Simulation summary

1. zinc oxide, Sn_Zn defect, charge +1, spin 1/2, about C3v symmetry, nucleus: Zn with 4 O at 1.94 to 2.04 Å, 3.32 Å from the atom with the most spin, mean of 6 alike: DD-PBE0 on HSE06 geometries (remark: probably depends on the cell's size; the isotropic part lacks core polarization) ⁶⁷Zn Fermi contact parameter a 18.7 MHz, ⁶⁷Zn anisotropic hyperfine constant b (A∥ = a + 2b) 0.26 MHz